Calculations on O-deficient, Er-doped monoclinic ZrO₂ (P21/c), 18.8% of cation sites holding Er and 4.69% of O sites empty for charge neutrality (stress-free, one quasi-random Zr26Er6O61 cell) with r²SCAN+rVV10 yield a Z*(Er), mean of 3.88 e, a Z*(Zr), mean of 5.19 e and a Z*(O), mean of -2.59 e.

With PBE0-D3(BJ)/SMD//B3LYP-D4, we obtain for the aqueous cleavage of the Si-O bond of Si(NHSiH3)2(OH)-OSiH3 (a cluster model of silicon oxynitride) by H3PO4 (3 further explicit waters, etchant at 1 mol/L, associative path) (remark: this method missed its lab check; the change with temperature is unreliable) a common logarithm of the transition-state theory (TST) rate per bond per second in 1 molar etchant at 80 °C of 1.4 and a common logarithm of the transition-state theory (TST) rate per bond per second in 1 molar etchant at 160 °C of 1.2.

With r²SCAN, we obtain for WSi₂ (space group I4/mmm, no. 139) (C11b structure, in biaxial tension in (100), equal strains in the plane, free along its normal) (remark: past the first instability in r2SCAN) a stiffness of the softest long-wavelength acoustic mode at 10% biaxial strain of 50.3 GPa.

Calculations on an F atom (bonded to Zr of the surface) of reacted WF6 (split into F5W (on O and Zr) and F (on Zr)) on pristine (1̄11) facet of m-ZrO₂ (coverage 0.75 per nm²) with r²SCAN+rVV10 (remark: other products may be lower) yield a d(F–Zr_surf) of 1.90 Å and a vertical offset Δz from the highest non-H atom of the pre-adsorption surface of 1.0 Å.

With harmonic transition-state theory on rev-vdW-DF2, we obtain for the reaction CH3CHC(O)CHCHCHCH* → CH3CHC(O)CHCHCHC* + H* on Rh(111) (remark: this method missed its lab check on barriers) a log10 kf(200 °C) in s⁻¹ of 10.0, a log10 kf(300 °C) in s⁻¹ of 10.6, a log10 kf(400 °C) in s⁻¹ of 11.0 and a log10 of the reverse rate coefficient in s⁻¹ per surface site at 300 °C, for unit coverages of the reacting species of 8.7.

Calculations on Ir(hfac)(CO)2 adsorbed on Ir(111) (hfac: hexafluoroacetylacetonate) with rev-vdW-DF2 (remark: this method missed its lab check on binding energies) yield a G_ads (harmonic), 10 Pa, 200 °C of -1.34 eV, a G_ads (harmonic), 10 Pa, 300 °C of -1.02 eV and a G_ads (harmonic), 10 Pa, 400 °C of -0.70 eV.

Calculations on the In–vacancy complex (In_Ga–Va_Ga) in beta-Ga₂O₃ (in its lowest form at each charge) with DD-r²SCAN (remark: not checked against measurements) yield a relaxation volume at charge -2, Fermi level at the top of the valence band of 7.9 Å³ and a trace of the relaxation volume tensor for q = -2, EF at the CBM of -6.5 Å³.

Calculations on Pca2₁ HfO₂ with 12.5% Ce on the cation sites ((001) film at 0% biaxial strain, one quasi-random Hf28Ce4O64 cell) with HSE06 on r²SCAN+rVV10 geometries (remark: not checked against measurements) yield a calculated VBM–CBM gap (counting any defect levels) of 3.89 eV.

With r²SCAN on r²SCAN+rVV10 geometries, we obtain for a C atom (in C9H21O3Ti; bonded to H, O and 2 C; one of 3 alike) of the adsorbed product of the step O-H* + Ti(OiPr)4 → O-Ti(OiPr)3* + iPrOH on hydroxylated m-HfO₂(1̄11) with terminal and bridging OH coverages of 2.3 and 2.3 nm⁻² (coverage 0.76 per nm²) (remark: the product may have lower forms) a Q_Bader of C (ground state) of 0.49 e, a Bader charge of C with the core hole (hole charge included) of -0.59 e, a core-hole-induced increase in the adsorbate's Bader electron count (overestimates CT) of 0.16 and a difference between the highest and lowest initial-state C 1s shifts of like atoms of 0.32 eV.

With ωB97M-V, we obtain for the gas-phase reaction In(NEt2)3 + H2S → In(NEt2)2(SH) + HNEt2 (remark: not checked against measurements; the reactants first form a complex; the barrier from the reactants' complex may be much higher) an enthalpy of activation at 298 K (one step, relative to separated reactants) of -28.5 kJ mol⁻¹, a single-step Gibbs energy of the transition state relative to separated reactants at 298 K and 1 bar of 26 kJ mol⁻¹, a single-step Gibbs energy of the transition state relative to separated reactants at 500 K and 1 bar of 63 kJ mol⁻¹, a single-step Gibbs energy of the transition state relative to separated reactants at 700 K and 1 bar of 98 kJ mol⁻¹ and an entropy change from separated reactants to the transition state of one step (298 K, 1 bar) of -184 J/(mol K).

Calculations on the short-circuited TaN(111)/wz-Al₀.₇₅Y₀.₂₅N(0001)/TaN(111) heterostructure with each electrode terminated by its Ta plane (8 cation planes thick, ordered alloy with zigzag chains of the rarer cation, rock-salt TaN strained to fit the film, abrupt single-domain model) with PBEsol on r²SCAN+rVV10 geometries (remark: the same calculation in HSE06 missed its lab check; the electrode is strained by up to 7.8%; an electrode reconstructed) yield an electron barrier height for polarization directed away from the interface of 0.74 eV, an n-type SBH (polarization into the interface) of 1.11 eV, a hole injection barrier at the electrode from which the polarization points away of 1.99 eV and a hole Schottky barrier height with polarization pointing toward the interface of 1.62 eV.

With transition-state theory on r²SCAN+rVV10, we obtain for the reaction Mo(PhEt)2 → C16H19Mo* + H* (by C-H scission; Mo(PhEt)2 = bis(ethylbenzene)molybdenum) on Ru(0001) (clean surface) (1.01 nm² cell, gas at 10 Pa) (remark: this method missed its lab check on sticking probabilities; crowded by its periodic images) a lg(k_rev/s⁻¹), T = 250 °C of 6.1.

With r²SCAN, we obtain for Cr3Si-type AlMo₃ (remark: not checked against measurements) a squared intraband plasma frequency in energy units, ħ²ω_p² of 17.6 eV².

With r²SCAN on r²SCAN+rVV10 geometries, we obtain for a Cl atom (bonded to Si; Cl-Si 2.18 Å; one of 2 alike) of intact adsorbed SiCl4 on a-Al₂O₃ functionalized with OH at 7.2 groups/nm² (coverage 0.90 per nm²) (remark: one small patch, and a learned potential made the glass; the surface is metastable, as it has a lower form; a bond of the surface opens) a Q_Bader of Cl (ground state) of -0.75 e, a Bader charge of Cl with the core hole (hole charge included) of 0.03 e, a core-hole-induced increase in the adsorbate's Bader electron count (overestimates CT) of 0.10 and a difference between the highest and lowest initial-state Cl 2p3/2 shifts of like atoms of 0.19 eV.

With PBE0-D4//rev-vdW-DF2, we obtain for solid Ga(CH2tBu)(acac)(Me) (CH2tBu has SMILES CC(C)(C)[CH2-]) (molecular crystal, space group P21/c, 4 formula units per primitive cell, hypothetical packing copied from the In analogue) (remark: the same calculation in rev-vdW-DF2 missed its lab check on differences between like compounds) a ΔE_sub (static, no vibrations) of 82.2 kJ mol⁻¹, a ΔH_sub(298 K) estimated as ΔE_static − 2RT of 77.3 kJ mol⁻¹ and a D4 contribution to ΔE_sub (static) of 94.7 kJ mol⁻¹.

With ωB97X-D3(BJ), we obtain for the gas-phase silylation reaction ReF₆ + SiH₄ → Re(SiH₃)F₅ + HF a r(Re–Si) for the bond formed in the first product of 2.50 Å, a Mayer bond order (MBO) of the newly formed Re–Si bond in the first product of 0.91, a Hirshfeld atomic charge of rhenium in product 1 of 0.72 e, a length of the newly formed H–F bond in the second product of 0.93 Å and a MBO of the newly formed H–F bond in product 2 of 0.97.

With ωB97X-D3(BJ), we obtain for the reactant complex for MoOCl₄(g) + Si(OCH₃)(OSiH₃)₃(g) → MoO(OSi(OSiH₃)₃)Cl₃(g) + CH₃Cl(g) (singlet; second reactant: a molecular model of a methoxy group; surface modeled: silica) an interatomic distance R(Mo-Cl) for the bond cleaved during the reaction of 2.28 Å, a Mayer bond order for the molybdenum–chlorine bond that undergoes cleavage in the reaction of 1.09, an interatomic distance R(C-O) for the bond cleaved during the reaction of 1.45 Å, a Mayer bond order for the carbon–oxygen bond that undergoes cleavage in the reaction of 0.83, a Mo–O distance (bond formed in the reaction) of 2.48 Å and a MBO(Mo–O) for the bond formed during the reaction of 0.16.

Calculations on dissociative electron capture by FeH to give Fe + H⁻ in the gas phase with B2GP-PLYP-D3(BJ)//ωB97X-D3(BJ) (remark: not checked against measurements; spin-contaminated) yield a minimum energy thermochemically required for the reaction at 0 K of 1.01 eV.

With harmonic transition-state theory on RPBE//rev-vdW-DF2, we obtain for the elementary step SiCl₂F* → SiClF* + Cl* over the silicon-terminated (021) facet of C49-phase TiSi₂ (axis convention a < c < b) (remark: the barrier may be too low, as DFT didn't follow the whole path) a log10 kf(200 °C) in s⁻¹ of 7.4, a log10 kf(300 °C) in s⁻¹ of 8.4, a log10 kf(400 °C) in s⁻¹ of 9.0 and a log10 of the reverse rate coefficient in s⁻¹ per surface site at 300 °C, for unit coverages of the reacting species of 5.0.

Calculations on the oxidative addition reaction RhCl(CO) + CH₃CH₂I → Rh(C₂H₅)ClI(CO) in the gas phase with ωB97X-D3(BJ) yield a Hirshfeld stockholder charge of the first reactant's rhodium atom of 0.40 e, a C–I interatomic distance for the bond undergoing reaction in the second reactant of 2.13 Å, a second-reactant Mayer bond order for the C–I bond that undergoes reaction of 1.03 and a reaction-site C charge in the second reactant from Hirshfeld population analysis of -0.08 e.

Calculations on CCHCHCHCO adsorbed on Ni(111) with r²SCAN+rVV10//rev-vdW-DF2 (remark: the same calculation in rev-vdW-DF2 missed its lab check) yield a ΔE_form with CH₄, H₂O and H₂ gases as the energy reference of 6.42 eV.

With RPBE, we obtain for O-doped Σ13 (431)[1̄11] symmetric tilt grain boundary in bcc Mo (one solute atom per 1.01 nm²) (remark: only its sign in r2SCAN was checked against measurements) an effect of solute on work of separation, per solute atom, Rice-Wang (positive = cohesion-enhancing, negative = embrittling), ground-state solute site on either fracture surface of -2.07 eV.

Calculations on a Ga atom (bonded to 4 O; 3.78 Å from the defect) (the higher in shift of 2 such) at an O vacancy (charge 0; the missing O was bonded to 3 Ga; nearest metals Ga at 1.4 Å, Ga at 1.6 Å, Ga at 2.3 Å, Zn at 3.2 Å and Ga at 3.3 Å) in amorphous Ga-Zn oxide (Ga:Zn = 2:1) with r²SCAN (remark: not checked against measurements; a learned potential made the glass; with the core hole its sign may differ) yield an initial-state gallium 1s core-electron binding energy minus its mean value in the film without defects of 0.27 eV and a change in the atom's initial-state Ga 1s binding energy on introducing the defect of -0.29 eV.

Calculations on an O atom (neighbours Zn at 1.88 Å (which has 4 O), Zn at 1.91 Å (4 O), In at 2.07 Å (5 O); 3.73 Å from the defect) at an O vacancy (charge 0; the missing O was bonded to 3 In; nearest metals In at 2.0 Å, Zn at 2.2 Å, In at 2.4 Å, In at 2.5 Å and In at 2.9 Å) in a-In–Ga–Zn–O with cation ratio In:Ga:Zn = 5:1:3 with HSE06 ΔSCF on r²SCAN geometries (remark: not checked against measurements; a learned potential made the glass; the structure isn't a minimum in HSE06; it may ionize in a larger cell) yield an O 1s chemical shift in binding energy, referenced to the average of all O sites in the defect-free film of -1.10 eV.